DFT results

tetragonal KAg2TaS4 in I-42m, tetragonal
functional: PET-OMAD-S (machine-learned potential)
remark: doubtful: it relaxed to a cell whose proportions differ from the given one's by over 8%
volume per atom: 24.1 Å^3/atom